{"formula": "In7NbSe20", "sg": "P1", "xc": "r²SCAN+rVV10", "total magnetic moment per atom [μB per atom]": 0.00}
{"formula": "MnFe4SiB2", "sg": "I4/mcm", "xc": "r2SCAN meta-GGA", "formation enthalpy [eV per atom]": -0.28}
{"formula": "ZnAl2", "sg": "P-3m1", "xc": "r2SCAN meta-GGA", "modulus of rigidity [GPa]": 30, "Young's modulus [GPa]": 81}
{"formula": "RhTaO4", "sg": "I4_1md", "xc": "r2SCAN meta-GGA", "modulus of rigidity [GPa]": 94, "Young's modulus [GPa]": 250}
{"formula": "Zr6Sb2N", "sg": "C2/m", "xc": "r2SCAN meta-GGA", "ρ_calc [g/cc]": 7.29, "formation energy ΔE_cp relative to the most competing phases [meV atom⁻¹]": 43, "atomisation energy per atom [eV per atom]": 5.80, "DOS at the Fermi level [per eV per atom]": 0.53}
{"formula": "Ga4V2O9", "sg": "P-3c1", "case": "(01-12) surface, on: cation", "xc": "r²SCAN+U", "remark": "with the H2O split", "ΔΔE_ads(H2O − NH3) at a metal/metalloid ion site [eV]": 0.12}
{"formula": "GeSiON2", "sg": "Cm", "xc": "the study of doping limits (r²SCAN, against HSE06's band edges)", "E_CBM − E_pin for n-type doping [eV]": 1.35, "p-type doping limit relative to the valence band maximum [eV]": 1.31}
{"formula": "Ba4Pd3", "sg": "I-43d", "case": "(211) surface", "xc": "r2SCAN meta-GGA", "surface energy γ [J/m^2]": 0.49}
{"formula": "V7Zn", "sg": "R-3m", "xc": "r2SCAN meta-GGA", "modulus of rigidity [GPa]": 54, "Young's modulus [GPa]": 144}
{"formula": "HfCoGe2", "sg": "P4/nmm", "xc": "r2SCAN meta-GGA", "total magnetic moment per atom [μB per atom]": 0.00}
{"formula": "Ba3SnN", "sg": "P6_3/mmc", "case": "(21-30) surface", "xc": "r2SCAN meta-GGA", "surface energy γ [J/m^2]": 0.47}
{"formula": "Bi2(SeO3)2(SeO4)", "sg": "C2/c", "xc": "r²SCAN+rVV10", "modulus of rigidity [GPa]": 24, "Young's modulus [GPa]": 62}